{"compound": "zinc-blende GeSi", "space_group": "F-43m", "system": "Ca on Ge's site", "method": "DD-RSH-CAM", "remark": "not converged with the cell's size; a charge may not be stable", "zero-phonon line for hole capture in charge state -2 [eV]": 0.55}